First-principles data

- Mg₂Ga (No. 194), (101̄1) face, 10.6 Å thick layer: r²SCAN E_surf 0.63 J/m^2
- AgAl (No. 129), (100) face, 7.1 Å thick layer: PET-OMAD-S (machine-learned potential) E_surf 1.17 J/m^2
- CuInS2 (Pnma), (100) surface, 6.4 Å film: r2SCAN+SOC (remark: doubtful: it includes the strain energy of another functional's geometry) E_surf 0.36 J/m^2
- Pd₃In (No. 194), (0001) face, 11.3 Å thick layer: LDA (remark: doubtful: it includes the strain energy of another functional's geometry) E_surf 1.67 J/m^2
- CoTeO₃ (No. 62), (001) face, 5.3 Å thick layer: HISS (remark: not the ground state; doubtful: it includes the strain energy of another functional's geometry) E_surf 0.35 J/m^2
- Ba₂Ag₃Se₂S₂ (No. 139), (100) face, 9.5 Å thick layer: BEEF-vdW (remark: doubtful: it includes the strain energy of another functional's geometry) E_surf 0.42 J/m^2
- Pd₄Au₃ (No. 71), (010) face, 3.9 Å thick layer: EAM (force field) E_surf 1.40 J/m^2
- Fe6AlSi5 (Immm), (001) surface, 17.5 Å film: r²SCAN (remark: doubtful: it includes the strain energy of another functional's geometry) E_surf 2.32 J/m^2
- AgCu2Al (Pmmn), (001) surface, 14.0 Å film: PBEsol E_surf 1.20 J/m^2
- MgZn4Se4Te (Imm2), (010) surface, 4.1 Å film: LDA (remark: doubtful: it includes the strain energy of another functional's geometry) E_surf 0.48 J/m^2
- TiPdSi (No. 189), (101̄0) face, 3.7 Å thick layer: r²SCAN E_surf 2.13 J/m^2
- cubic V₄GaSe₈, (001) face, 5.0 Å thick layer: MACE-MPA-0 (machine-learned potential) E_surf 0.23 J/m^2
- Ti8ZnSb2 (C2/m), (110) surface, 7.8 Å film: r²SCAN E_surf 1.75 J/m^2
- VW (No. 129), (100) face, 9.2 Å thick layer: r²SCAN E_surf 3.66 J/m^2
- Sc₂Zr₃Zn₂ (No. 160), (112̄0) face, 11.9 Å thick layer: PBEsol E_surf 1.59 J/m^2
- CrFeSi (F-43m), (110) surface, 5.6 Å film: r2SCAN+SOC (remark: doubtful) E_surf 2.58 J/m^2
- CdHg₂SeTe₂ (No. 44), (100) face, 6.8 Å thick layer: HSE06 (remark: doubtful: it includes the strain energy of another functional's geometry) E_surf 0.20 J/m^2
- Zr₆In₂N (No. 225), (111) face, 15.4 Å thick layer: PBEsol E_surf 1.72 J/m^2
- ScCoGe (No. 189), (101̄0) face, 16.5 Å thick layer: LDA (remark: doubtful: it includes the strain energy of another functional's geometry) E_surf 2.36 J/m^2
- Co₅Cu (No. 187), (112̄0) face, 7.4 Å thick layer: r²SCAN E_surf 2.36 J/m^2
- MgAg₃ (No. 194), (0001) face, 4.7 Å thick layer: r²SCAN E_surf 0.86 J/m^2
- BaTlAs (No. 156), (112̄0) face, 11.5 Å thick layer: PBEsol E_surf 0.49 J/m^2
- V₄SiSe₈ (No. 216), (001) face, 5.0 Å thick layer: r²SCAN (remark: doubtful: the cells may be in different spin or electronic states, so their differences needn't come from the stated change) E_surf 0.13 J/m^2
- HgIn4As4Se (R3m), (11-20) surface, 8.6 Å film: r2SCAN+D3(BJ)+SOC (remark: doubtful: it includes the strain energy of another functional's geometry) E_surf 0.59 J/m^2
- Ti₅Nb (No. 38), (010) face, 9.8 Å thick layer: r²SCAN E_surf 1.98 J/m^2
- Zr₂GaN (No. 160), (112̄0) face, 9.7 Å thick layer: r²SCAN E_surf 1.81 J/m^2
- TiGeO₄ (No. 119), (100) face, 3.7 Å thick layer: PBEsol E_surf 0.65 J/m^2
- Ti₃Cu₂Al₄ (No. 12), (001) face, 13.5 Å thick layer: PBEsol E_surf 1.82 J/m^2
- ScPdAuAg (No. 119), (100) face, 6.0 Å thick layer: HSE06 (remark: doubtful: it includes the strain energy of another functional's geometry) E_surf 1.38 J/m^2
- TaH₂ (No. 225), (111) face, 15.6 Å thick layer: LDA E_surf 1.38 J/m^2
- ZrCoGe (Pnma), (001) surface, 10.7 Å film: PBEsol E_surf 2.63 J/m^2
- ordered CoGa₀.₅Al₀.₅ (No. 225), (110) face, 8.0 Å thick layer: HSE06 (remark: doubtful: it includes the strain energy of another functional's geometry) E_surf 2.16 J/m^2